## Cs4AsI in R-3m, No. 166, point defect V_Cs (q = 0) (next to 1 As), 24 atoms per supercell, pure elements as reference
LDA results
remark: doubtful: it includes the strain energy of another functional's geometry
E_form: 1.5 eV

## ZrCo4Cu in F-43m
PBEsol+DMFT results
highest long-lived on-site d-electron moment in the paramagnetic (PM) phase: 0.564 μ_B
largest unscreened (instantaneous) d-shell local moment: 1.525 μ_B

## MgCdZnSe3 in P3m1, No. 156, point defect V_Mg (q = 0), 54 atoms per supercell, pure elements as reference
LDA results
remark: doubtful: it includes the strain energy of another functional's geometry
E_form: 5.0 eV

## Hf2TiCrN4 in I-4m2, No. 119, (100) surface plane, slab thickness = 10.9 Å
PBEsol results
surface formation energy: 1.4 J/m²

## Sc2Ni12P7 in P-6, No. 174, point defect Ta_Sc (15-fold site), site fraction 1/4
r2SCAN results
a-axis lattice constant: 8.924 Å
length of lattice vector c: 3.547 Å
mean dopant-site bond length (CN = 15): 2.842 Å
ΔV_atom/V_atom: -0.661 %

## In2Ga3P5 in I-4m2, No. 119
r2SCAN results
volume per atom: 22 Å3/atom

## Y2ScZn in P4mm, No. 99, (110) surface plane, slab thickness = 7.3 Å
r2SCAN results
work function: 3.1 eV

## MgZn6S7 in R3m, No. 160, point defect V_Zn (q = 0) (site 4 of 6), 42-site supercell
PBE0-1/3 results
remark: doubtful: the moment doesn't fit the electron count, so bands are partly filled on this k-mesh
computed largest energy gap near the Fermi level: 3.082 eV
computed highest occupied to lowest unoccupied eigenvalue gap: 0.000 eV
net spin magnetic moment per cell: 1 μ_B
maximum site-projected spin moment: 0.495 μ_B

## In4Ga4P3As5 in P3m1, S substituting for P (next to 3 Ga and 1 In), 1 in 9
r2SCAN+D3(BJ)-ATM results
substitution energy E_sub: 0.2 eV

## Pb3S2I2 in C2/m, (110) surface, 12.3 Å film
r2SCAN results
ionization energy: 5.6 eV

## HfPdAgAl in F-43m, No. 216, point defect Pb_Al, site fraction 1/8
HSEsol results
D(E) averaged from about 0.4 eV below to about 0.4 eV above EF: 0.276 states/eV per atom

## Ca4Sb2S in I-42d, No. 122, point defect V_Sb (q = 0), 28 atoms per supercell, pure elements as reference
r2SCAN+D3(BJ)-ATM results
E_form: 4.2 eV

## HfZrSSe3 in P3m1, No. 156, point defect V_S (q = 0) (next to 3 Zr), 48 atoms per supercell, pure elements as reference
SevenNet-0+D3(BJ) (machine-learned potential) results
E_form: 3.2 eV

## Pt2S3 in R-3m, No. 166, point defect V_Pt (q = 0) (3-fold site), Pt-rich case, periodic cell with 40 atoms
rMS-RPBEl results
remark: doubtful: it includes the strain energy of another functional's geometry
E_form: 2.3 eV

## Li2MnI5 in Cm, No. 8, point defect V_Li (q = 0), 32-site supercell
HSE06 results
computed largest energy gap near the Fermi level: 1.889 eV
net spin magnetic moment per cell: 15 μ_B
maximum site-projected spin moment: 4.258 μ_B

## CaY3Pt8 in P3m1, No. 156, point defect Y_Pt (q = 0) (site 4 of 4), 36-site supercell
PBEsol results
D(E) averaged from about 0.4 eV below to about 0.4 eV above EF: 0.598 states/eV per atom

## SrPt3Ga4 in P4/mmm, No. 123, point defect Ni_Pt (5-fold site), dopant: Ni, 16.7%
PBEsol results
D(E) averaged from about 0.4 eV below to about 0.4 eV above EF: 0.463 states/eV per atom

## Zr2Ti3Ni2 in C2/m, No. 12
r2SCAN results
D(E) averaged from about 0.4 eV below to about 0.4 eV above EF: 1.044 states/eV per atom

## Mo2C in Pnnm, No. 58
HSE06 results
remark: doubtful: the average over energy may be far from the value at the Fermi level itself, and can even change the other way
D(E) averaged from about 0.4 eV below to about 0.4 eV above EF: 0.476 states/eV per atom

## Hf3SnO8 in P2, No. 3, point defect Zr_Hf (site 1 of 3), site fraction 1/6
DD-RSH-CAM results
computed largest energy gap near the Fermi level: 6.893 eV
computed highest occupied to lowest unoccupied eigenvalue gap: 6.893 eV

## CaRhZn in Pnma, No. 62
LDA results
remark: doubtful: it includes the strain energy of another functional's geometry
ΔEf: -0.4 eV atom⁻¹

## Ir5Cu2 in Immm
PET-OMAD-S (machine-learned potential) results
θD from elastic constants: 382.4 K

## Sr2Pd2In3 in C2/m, Cd substituting for In (4-fold site), 1 in 12
HSE06 results
D(E) averaged from about 0.4 eV below to about 0.4 eV above EF: 0.423 states/eV per atom

## TaRuAu in I4mm, No. 107, (110) surface plane, slab thickness = 9.3 Å
HSE06 results
remark: doubtful: it includes the strain energy of another functional's geometry
surface formation energy: 2.2 J/m²